Simulation summary

Task: estimate the transition-state theory on rev-vdW-DF2//r2SCAN+rVV10 (no better than guessing on published processes) result for the initial uptake of Mo(C6H6)2 after the inhibitor (dimethylamino)trimethylsilane (100 Pa; a layer with a one-molecule gap in each cell wherever it stays) on uncovered TiN(100) compared with amorphous SiO2 having an OH density of 4.1 nm⁻² (under 10 Pa of precursor) (remark: this method missed its lab check on sticking probabilities; first steps on ideal surfaces, not a film's selectivity; one patch of a glass that a learned potential made; the limits are for a further step that takes 1 s or no time; the slab has a lower form; this approach missed its lab check on selectivity; uptake on SiO2 is rough).
Answer: lower limit of log10 of the uptake rate on TiN(100) over that on SiO2 (250 °C) 11.5 and upper limit of log10 of the uptake rate on TiN(100) over that on SiO2 (250 °C) 12.7